loellingite FeAs2 by r2SCAN => energy of the decomposition reaction yielding solid As 0.19 eV per As atom, relative mass loss Δm/m0 for the first As removal step 36.4 %